According to DFT (LDA), an ultrathin sheet of hafnium zirconium sulfide HfZr3S8 (space group P2/m) (2-layer) (remark: doubtful) has an electron effective mass of 0.49 electron masses.